r2SCAN+rVV10 gives In2S4Zn3 in No. 115 a net magnetic moment μ of 0.00 μ_B/atom. r2SCAN predicts that copper(II) selenide in No. 129 has a net magnetic moment μ of 0.00 μ_B/atom.